Simulation summary

crystal & space group & system & method & remark & highest optical phonon frequency at Γ [cm⁻¹] \\
\hline
trigonal MgCd3SeTe3 & No. 156 & uniaxial strain ∥ [11-20]: +0.75% & DFT (PBEsol) & without LO-TO splitting & 261 \\